Calculated properties

Calculations on a Ga-on-As antisite defect (Ga_As) in AsGa (charge -1, spin 1/2, about C3v symmetry, nucleus: As with 4 Ga at 2.45 Å, 7.96 Å from the atom with the most spin, mean of 3 alike) with r2SCAN on HSE06 geometries (remark: rough, as it's sensitive to the k-mesh) yield a ⁷⁵As nuclear quadrupole coupling constant of -6.23 MHz.